Computed values

Within r2SCAN+rVV10 with HSE06 band edges, cubic ZnSe (110) with a tetragonal CdZnTe2 (100) [zincblende (110)] overlayer is found to have a valence offset (film less substrate) of 0.636 eV and a conduction offset (film less substrate) of -0.176 eV. ordered Ga0.875Al0.125Sb (F-43m, No. 216) was studied in r2SCAN+rVV10, where its magnetic moment equals 0.00 μB per atom.